CsCl-type LiAg (Pm-3m) (r2SCAN structure) was studied in r2SCAN meta-GGA, where its ballistic conductance per area (across the (001) plane) equals 0.768 ×10¹⁵ S/m², its ballistic conductance per area (across the (110) plane) equals 0.744 ×10¹⁵ S/m² and its ballistic conductance per area (across the (111) plane) equals 0.803 ×10¹⁵ S/m².